DFT results

At the r²SCAN level, interstitial hydrogen in amorphous indium gallium zinc oxide (In:Ga:Zn = 1:2:1) (171-atom sample no. 2, Fermi level at the conduction band minimum, against ½H2) (remark: a learned potential made the glass; not checked against measurements; includes a lasting rearrangement of the glass) shows a most-stable-site formation energy (charge -1, OH plus two adjacent trapped electrons) of 0.15 eV.

At the HSE06 (relaxed in HSE06) level, vacant O site in low-density amorphous InGaZnO4 (mass density 5.53 g/cm³) (168-atom sample no. 3, Fermi level at the conduction band minimum, against ½O2) (remark: a learned potential made the glass; not checked against measurements) shows an E_f at the most stable site (q = +2) of 2.57 eV and an E_f at the most stable site (q = 0) of 2.59 eV.

At the DD-PBE0 level, interstitial hydrogen in amorphous indium gallium zinc oxide (In:Ga:Zn = 2:1:2) (161-atom sample no. 1, Fermi level at the conduction band minimum, against ½H2) (remark: a learned potential made the glass; not checked against measurements) shows an E_f at the most stable site (q = +1) of -0.71 eV and a most-stable-site formation energy (charge -1, only hydridic H counted at -1) of 0.73 eV.

According to HSE06 (relaxed in HSE06), oxygen vacancy in amorphous Ga–Zn–O (Ga:Zn = 5:1) (174-atom sample no. 7, Fermi level at the conduction band minimum, against ½O2) (remark: a learned potential made the glass; not checked against measurements) has an E_f at the most stable site (q = +2) of 3.77 eV and an E_f at the most stable site (q = 0) of 2.95 eV.

At the HSE06 level, hydrogen interstitial defect in a-In-Zn-O, In/Zn = 1/3 (153-atom sample no. 2, Fermi level at the conduction band minimum, against ½H2) (remark: a learned potential made the glass; not checked against measurements; includes a lasting rearrangement of the glass) shows a most-stable-site formation energy (charge -1, OH plus two adjacent trapped electrons) of 0.50 eV.

According to HSE06 (relaxed in HSE06), an O vacancy in amorphous In-Ga-Zn oxide (In:Ga:Zn = 4:1:1) (174-atom sample no. 6, Fermi level at the conduction band minimum, against ½O2) (remark: a learned potential made the glass; not checked against measurements) has an E_f at the most stable site (q = +2) of 1.74 eV and an E_f at the most stable site (q = 0) of 2.13 eV.

At the r²SCAN level, interstitial H in amorphous In-Ga oxide (In:Ga = 1:1) (180-atom sample no. 6, Fermi level at the conduction band minimum, against ½H2) (remark: a learned potential made the glass; not checked against measurements; includes a lasting rearrangement of the glass) shows a most-stable-site formation energy (charge -1, OH plus two adjacent trapped electrons) of 0.59 eV.

At the HSE06 (relaxed in HSE06) level, interstitial hydrogen in amorphous indium gallium zinc oxide (In:Ga:Zn = 10:1:1) (177-atom sample no. 7, Fermi level at the conduction band minimum, against ½H2) (remark: a learned potential made the glass; not checked against measurements; includes a lasting rearrangement of the glass) shows a most-stable-site formation energy (charge -1, OH plus two adjacent trapped electrons) of -0.22 eV.

According to DD-PBE0, interstitial hydrogen in amorphous indium gallium zinc oxide (In:Ga:Zn = 1:3:2) (168-atom sample no. 2, Fermi level at the conduction band minimum, against ½H2) (remark: a learned potential made the glass; not checked against measurements) has an E_f at the most stable site (q = +1) of -0.21 eV and a most-stable-site formation energy (charge -1, only hydridic H counted at -1) of 0.12 eV.

According to r²SCAN, interstitial hydrogen in amorphous indium gallium zinc oxide (In:Ga:Zn = 3:1:1) (168-atom sample no. 1, Fermi level at the conduction band minimum, against ½H2) (remark: a learned potential made the glass; not checked against measurements) has an E_f at the most stable site (q = +1) of -1.41 eV and a most-stable-site formation energy (charge -1, only hydridic H counted at -1) of 1.08 eV.

According to DD-PBE0, hydrogen interstitial defect in a-In-Ga-O, In/Ga = 1/2 (180-atom sample no. 3, Fermi level at the conduction band minimum, against ½H2) (remark: a learned potential made the glass; not checked against measurements) has an E_f at the most stable site (q = +1) of -0.32 eV, a most-stable-site formation energy (charge -1, only hydridic H counted at -1) of 0.26 eV and a most-stable-site formation energy (charge -1, OH plus two adjacent trapped electrons) of -0.03 eV.

At the HISS level, interstitial H in amorphous In-Ga-Zn oxide (In:Ga:Zn = 5:1:6) (162-atom sample no. 6, Fermi level at the conduction band minimum, against ½H2) (remark: a learned potential made the glass; not checked against measurements) shows an E_f at the most stable site (q = +1) of -0.59 eV and a most-stable-site formation energy (charge -1, only hydridic H counted at -1) of 0.41 eV.